## La2IrAu3Ge4 [P4mm]
DFT (r2SCAN) results
g(E_F): 0.33 per eV per atom